Computed values

CuAuSn in I4/mmm, tetragonal by RPBE (remark: not checked against measurements) => resistivity–mean free path product for transport along a, constant-λ approximation 9.89 ×10⁻¹⁶ Ω m², product of bulk resistivity and electron mean free path for current along c, with constant mean free path 14.2 ×10⁻¹⁶ Ω m², direction-averaged ρ₀λ product (constant mean free path approximation) 11.0 ×10⁻¹⁶ Ω m²